Computed values

triclinic Ga₂AlIn₃N₆ in #1 by HSE06 (remark: doubtful: it includes the strain energy of another functional's geometry) → mixing enthalpy with respect to Cc GaAl₂N₃ and Cc GaIn₂N₃ 25.60 meV per atom